Na2InNbO4 in I-42m | DFT-LDA | electron band mass 0.61 mₑ
trigonal AlGa3P3Sb in P3m1 | GFN1-xTB (tight binding) | average volume per atom 24 Å³ per atom
monoclinic Tl2In3P3S3 in Pm | HSE06 hybrid DFT | calculated band gap 1.2 eV
trigonal GaB2P3 in P3m1 | HSE06 hybrid DFT (remark: doubtful: it includes the strain energy of another functional's geometry) | enthalpy of formation -0.2 eV per atom